Computed values

planar-constrained hexagonal h-ZnO with 25% of the cations replaced by Li and 25% by In, zero pressure, one Zn24Li12In12O48 SQS / HSE06 on r2SCAN+rVV10 geometries (remark: not checked against measurements) / relative energy with respect to the wurtzite phase: 53.6 meV per formula unit
amorphous HfO2 layer between (001)-oriented TiN electrodes, Hf atom (bonded to 5 O at 2.02 to 2.19 Å, 1 F at 2.24 Å and 1 N at 2.70 Å; bonded to the added F; 2.7 Å into the amorphous HfO2 from the electrode's outer plane) at interstitial F (1.7 Å into the amorphous HfO2 from the electrode's outer plane) in a stack / r2SCAN (remark: one small model of the interface; the stack has a lower, rebuilt form; includes a wider rearrangement of the stack; atoms move off their sites) / Bader partial charge q of hafnium (ground state): 2.73 e / number of electrons gained by the core-ionized atom in bands within ~1 eV of E_F: 0.54
tetragonal Al3Os2 (I4/mmm, tetragonal), O at a vacancy of Os near Os on Al's site, replacing one 2a Al atom / r2SCAN (remark: it's magnetic in only some functionals) / defect relaxation volume (245-site supercell): 1.9 Å³ / separation between the defect atom and its nearest Al neighbour: 1.78 angstrom / QTAIM charge of the O defect atom: -1.91 e
vapor-phase oxidative addition (OA) step CoCl2 + CH4 → CoH(CH3)Cl2 / transition-state theory with Eckart tunneling on r2SCAN-D4//ωB97X-D3(BJ) (remark: the same calculation in ωB97M-V missed its lab check on rates; needs a change of spin, so may be far slower; may be far slower at low pressure) / log10 of the high-pressure limiting rate coefficient in cm³ molecule⁻¹ s⁻¹ for the doublet channel at 100 °C: -31.8 / log10 of the high-pressure limiting rate coefficient in cm³ molecule⁻¹ s⁻¹ for the doublet channel at 200 °C: -27.6 / log10 of the high-pressure limiting rate coefficient in cm³ molecule⁻¹ s⁻¹ for the doublet channel at 300 °C: -24.8 / log10 of the high-pressure limiting rate coefficient in cm³ molecule⁻¹ s⁻¹ for the doublet channel at 400 °C: -22.8
hydroxylated monoclinic ZrO2(-111), with 4.5 bridging OH per nm², F atom (bonded to Xe) of intact adsorbed XeF2, coverage 0.75 per nm² / r2SCAN on r2SCAN+rVV10 geometries (remark: at best metastable, as a reacted form is lower; less sure, as electrons probably drifted into a level that the hole pulls down) / Bader charge on F in the core-hole state, including the charge of the hole: 0.03 e / screening electrons gained by the adsorbate with the core hole (Bader count, which overstates charge transfer): 0.49
(0001)-oriented α-Al2O3 with its surface hydroxylated to 15.3 bridging OH per nm², C atom (in a molecule with no bond to the surface; bonded to 2 H and 2 C; one of 2 alike) of intact adsorbed BuPO3H2, areal coverage of 0.73 per square nanometer / HSE06 ΔSCF on r2SCAN+rVV10 geometries (remark: its lab check passed, but had no case like this) / E_B(C 1s) (adsorbate-free surface E_vac = 0, calibrated to one experimental line): 289.82 eV
gas-phase protolysis TaH3Cp2 + CH3SH → TaH2(CH3S)Cp2 + H2 / ωB97X-D3(BJ) / ΔS‡(298 K, 1 bar) relative to separated reactants on the singlet surface: -165.4 J/(mol K) / ΔZPVE from the separated reactants to the singlet TS: 2.2 kJ mol⁻¹
alpha-gallium nitride, S_N-F_N complex, charge +1, atom: F with 3 Ga at 1.92 to 2.41 Å, part of the defect / PBEsol ΔSCF on r2SCAN geometries (remark: such values missed their lab check, which had only other elements) / F 1s binding energy minus that of fluorine substituting for nitrogen in charge state +2: -1.28 eV
amorphous InGaZnO_x (In/Ga/Zn molar ratio 10/1/1), O atom (neighbours In at 2.07 Å (which has 5 O), In at 2.12 Å (5 O), In at 2.18 Å (6 O), In at 2.22 Å (6 O)), defect-free, melt-quenched sample 6, broadened by 1 eV, energy scale aligned to the experimental peak of ZnO / LAK with a full core hole on r2SCAN geometries (remark: such values missed their lab check; a learned potential made the glass) / O K-edge XANES onset energy at σ = 0.25 Mb: 531.91 eV / intensity-weighted mean energy of the O K-edge absorption (528–548 eV): 538.48 eV / O K-edge XANES peak energy (peak 1 of 3): 533.5 eV / O K-edge absorption peak energy (2nd of 3 peaks): 536.4 eV / photon energy at the 3rd of 3 O K-edge absorption maxima: 539.3 eV
O interstitial near the amorphous Al2O3/amorphous InGa3Zn2O8 interface, 0.2 Å into amorphous Al2O3 from interface 1, bonded to 1 Ga + 1 O at charge +1 and to 2 Ga + 1 Zn at charge -2 / r2SCAN (remark: one site in one model; the same calculation in HSE06 missed its lab check) / thermodynamic transition level ε(+1/0) relative to the valence band maximum of amorphous InGa3Zn2O8: 0.73 eV
Ge(100)-(2×1), with one H on each dimer atom, etch step (*Ge)2(*GeH)Ge• + CH2F2(g) → (*Ge)2(*GeH)GeF + CH2F(g) (the dangling bond taking F from CH2F2), 1.28 nm² cell / r2SCAN+rVV10 (remark: its k-points omit Γ, so the gap may be too wide) / calculated pre-reaction bandgap of the thin slab with surface states: 0.75 eV / calculated E_gap (thin slab, incl. surface states, TS): 0.67 eV / calculated post-step slab gap (thin slab, incl. surface states, free of gaseous products): 1.39 eV
amorphous In-Ga oxide (In:Ga = 3:1), interstitial H (charge -1) / r2SCAN (remark: not checked against measurements; a learned potential made the glass; with the core hole its sign may differ; some sites may ionize in a larger cell; some sites aren't minima in HSE06; some sites include a lasting rearrangement of the glass; most sites probably have a lower form) / initial-state O 1s ΔBE scatter (1σ) among 34 sites, each averaged over O within 4 Å of the defect, relative to the same atoms without the defect: 0.08 eV
reaction HOCl + GeH(SiH3)3 → HCl + Ge(OH)(SiH3)3 in aqueous solution, non-ionized species at 1 mol·L⁻¹ in pure water, solvent not modeled explicitly / ωB97M-V/SMD//B3LYP-D4 (remark: checked against only a few measurements) / change in Gibbs energy on reaction at 25 °C: -255.5 kJ mol⁻¹ / electronic reaction energy: -261.8 kJ mol⁻¹
perovskite BaTiO3 with 2 Na for Ba and 2 Ta for Ti in 8 formula units, one quasi-random cell, stress-free, space group Cm, pseudocubic axes a ≤ b ≤ c / PBEsol on r2SCAN+rVV10 geometries (remark: not checked against measurements) / average Born effective charge of Ti along the a axis: 6.47 e / mean Born effective charge Z*_bb of Ti: 6.47 e / average c-axis Born charge of titanium: 5.82 e / average Born effective charge of Ta along the a axis: 8.07 e / mean Born effective charge Z*_bb of Ta: 8.07 e / average c-axis Born charge of tantalum: 7.71 e
intermediate 2 of the Si(OSiH3)(OH)F-OSiH3 + H2F3⁻ reaction in water (Si–O scission, cluster model of SiO2), 3 further explicit waters, etchant at 1 mol/L, associative path; at this point: adduct / B3LYP-D4/C-PCM / Si–O(leaving group) distance: 1.921 angstrom
amorphous Ta2O5 with 4.7 OH per nm², reaction O-Hf(NMe2)3* + H2O → O-Hf(NMe2)2(OH)* + HNMe2 (co-reactant's ligand exchange; following O-H* + Hf(NMe2)4 → O-Hf(NMe2)3* + HNMe2; the grafted Hf is bonded to one O and one OH of the surface), 1.27 nm² cell / HSE06-D3(BJ)//r2SCAN+rVV10 (remark: r2SCAN+rVV10 missed its lab check on barriers; a barrierless path may exist; a lower path may exist; one patch of a glass that a learned potential made; other bonds change too; the starting surface has a lower form) / reverse barrier from the adsorbed products: 1.01 eV / max(E_j − E_i) over all states i and later states j of the reaction path, including the desorbed state: 0.45 eV
α-cristobalite SiO2(101) with a single-silanol density of 4.9 nm⁻², band of the bend of OH bonded to Si (mixed with the antisymmetric Si-O stretch of O bonded to two Si; the higher in wavenumber of 2 such; one mode per cell) at the reacting site after the step O-SiMe3* + SiH(NMe2)3 → O-SiH(NMe2)2* + SiMe3(NMe2) (earlier: SiMe3(NMe2) binds at O-H and loses NMe2 as HNMe2), A_cell = 1.6 nm² / r2SCAN+rVV10 (remark: the product may have lower forms) / contribution of the assigned motion to the band: 39 %
the gas-phase silylation GeH4 + Si2Cl6 → GeH3SiCl3 + SiHCl3 / transition-state theory with Eckart tunneling on PW6B95-D3(BJ)//ωB97X-D3(BJ) (remark: not checked against measurements) / log10 k at 100 °C (high-pressure limit, k in cm³ molecule⁻¹ s⁻¹): -49.2 / log10 k at 200 °C (high-pressure limit, k in cm³ molecule⁻¹ s⁻¹): -41.6 / log10 k at 300 °C (high-pressure limit, k in cm³ molecule⁻¹ s⁻¹): -36.6 / log10 k at 400 °C (high-pressure limit, k in cm³ molecule⁻¹ s⁻¹): -33.0
(CH3)3CNH2(ads) on Ir(111) with an initial EtCp coverage of 1.9 per nm², lateral cell area: 1.61 nm² / rev-vdW-DF2 (remark: this method missed its lab check on clean surfaces) / adsorption energy (negative values indicate binding): -1.32 eV
InGaZnO4 (R3m) with Lu on 11.1% of the Zn sites (1.4×10²¹ cm⁻³), crystal with Ga and Zn in separate layers, periodic array of neutral dopants, at the undoped r2SCAN lattice, no spin-orbit coupling / TASK on r2SCAN geometries (remark: not checked against measurements) / shift of the valence band maximum on doping, referenced to the host atomic cores: -0.184 eV / valence-band-edge spectral weight after doping: 80 % / percentage contribution of lutetium to the valence band maximum (VBM): 0.6 % / CBM shift upon doping, with host-core alignment: -0.044 eV / unfolded weight at the conduction band edge E_c: 99 % / Lu share of the CB edge: 1.2 %
substitutional Ni on W sites at the (114)[1-10] symmetric tilt grain boundary of C11b-WSi2, area per solute atom of 0.82 nm² / r2SCAN (remark: not checked against measurements) / segregation energy at the most stable site, relative to a substitutional site in bulk WSi2 (negative = favorable segregation): -1.96 eV
O vacancy near the interface of Hf0.5Zr0.5O2 on SiO2 on Si(001), 0.6 Å into the amorphous SiO2 from interface 2, the first interface of SiO2 with Hf0.5Zr0.5O2, at a site bonded to 2 Si / TASK (remark: one site in one model; one charge is only metastable; the carrier is trapped on other atoms nearby; not converged with the cell's size; the same calculation in HSE06 missed its lab check) / defect level (+1/0) above E_V of silicon: -1.40 eV
monoclinic Al7BN8 (Cm, monoclinic), Ti_i defect, ordered phase of the alloy / G0W0@r2SCAN + r2SCAN relaxation energies (remark: a lower state may be missing; the guest may have taken a host atom's site; less sure for a partly filled d or f shell; an unsure finite-size correction; the host's gap may be too narrow; not converged with the cell's size; not checked against measurements) / (+4/+2) level relative to the valence band maximum: 1.55 eV
interstitial H in amorphous Sn-Zn-O with an Sn/Zn atomic ratio of 1/2, 154-atom cell, configuration 1 / r2SCAN (remark: a learned potential made the glass; the activation energy is too high, to judge by measurements on In-Ga-Zn oxides) / long-range diffusion barrier relative to the most stable site, q = +1: 1.19 eV